When a Pt_i center in Si (charge +1, spin 1/2, about C2h symmetry, nucleus: Si with 4 Si at 2.32 to 2.58 Å and 1 Pt at 2.39 Å, with the most spin, mean of 2 alike) is calculated with r2SCAN on HSE06 geometries (remark: probably depends on the cell's size), the Voronoi spin population of the atom is 0.087 electrons.